First-principles data

Within HSE06, V4AuSiC2(11-20) surface (P-6m2, no. 187) (7.3 Å thick film) is found to have a density of states N(E) averaged over approximately E_F ± 0.2 eV of 0.483 states/eV per atom.
Within vdW-DF3-opt2, a sheet of NbWSnS6 (Cm) (2 layers) is found to have an E_vac − E_F of 6.0 eV.
ErMn2Ge2 (I4/mmm, no. 139) was studied in HSE06, where its net magnetic moment μ equals 2.0 Bohr magnetons per atom.
The (110) surface of Hf5Zn (P4/mmm) (4.4 Å film) was studied in HSE03, where its density of states N(E) averaged over approximately E_F ± 0.2 eV equals 1.144 states/eV per atom.
Within r²SCAN, the (11-20) surface of Sr3NBi (P63/mmc) (14.5 Å film) is found to have a specific surface energy of 0.7 J/m².
Within HISS, TiNbMo2N4(11-20) surface (P-6m2, no. 187) (7.1 Å thick film) (remark: doubtful: it includes the strain energy of another functional's geometry) is found to have a specific surface energy of 2.9 J/m².
Within BEEF-vdW, a copper-on-zinc substitution (CuZn) (9-fold site) in Ca3PtZn3 (P-1, no. 2) (1 of 12 replaced) is found to have a density of states N(E) averaged over approximately E_F ± 0.4 eV of 0.591 states/eV per atom.
Within r2SCAN+SOC, a hafnium-on-zirconium substitution (HfZr) in ZrNiGa (P-62m, no. 189) (1 of 9 replaced) (remark: doubtful: it includes the strain energy of another functional's geometry) is found to have a substitutional energy of 0.1 eV.
Within r²SCAN, HfCo2B2(100) surface (I4/mmm, no. 139) (5.1 Å thick film) is found to have a specific surface energy of 3.5 J/m².
Within HSE06, a gold-on-germanium substitution (AuGe) in GeBi2Te4 (R-3m, no. 166) (1 of 4 replaced) is found to have a calculated width of the largest electronic gap close to E_F of 0.878 eV and a calculated HOMO-LUMO gap of 0.000 eV. Experimentally, undoped GeBi2Te4 (trigonal, R-3m) has a band gap of 0.19 eV.
ScSe2 (P-1, no. 2) was studied in HSE06+D3, where its lattice parameter a equals 3.850 Å, its b-axis lattice constant equals 6.043 Å, its c-axis length equals 7.117 Å, its mass density equals 4.411 g/cm³, its mean nearest-neighbor separation equals 2.553 Å and its mean interlayer spacing ⟨d⟩ equals 5.625 Å.
A rhenium-on-titanium substitution (ReTi) in columbite TiO2 (1 of 8 replaced) was studied in r2SCAN+rVV10, where its net spin magnetic moment per cell equals 3 μB and its maximum local spin moment equals 1.544 μB.
Within r²SCAN, a cadmium-on-gold substitution (CdAu) (9-fold site) in SrAu4Zn6 (P-6m2, no. 187) (with 12.5% cadmium) (remark: doubtful: the k-mesh, or the interpolation on it, may be too coarse) is found to have a lattice parameter a of 7.366 Å and a c-axis length of 4.304 Å.
Within r²SCAN, a neutral calcium vacancy defect (VCa) in Ca2Au4AgGa3 (P-4m2, no. 115) (supercell size: 30 atoms) is found to have an average outward relaxation of the first-neighbor shell around the defect of -0.003 Å and a maximum host-atom displacement of 0.100 Å.
Within SCAN, Ta2Nb(10-10) surface (P-3m1, no. 164) (8.0 Å thick film) is found to have an E_vac − E_F of 3.9 eV.
A neutral nitrogen self-interstitial (N_i) in Hf3N2O3 (Cmc21, no. 36) (supercell size: 32 atoms, reference: pure elements) was studied in r2SCAN+D3(BJ)-ATM (remark: doubtful: it includes the strain energy of another functional's geometry), where its formation energy equals 1.5 eV.